Simulation summary

optB86b-vdW gives Bi substituting for Si in Ni3Si [Pm-3m] (1 in 8) a density of states within about 0.4 eV of the Fermi energy of 0.617 states/eV per atom.
DFT-HSE06 gives Y6P3TeSe2 [P-1] a density of states within about 0.4 eV of the Fermi energy of 0.283 states/eV per atom.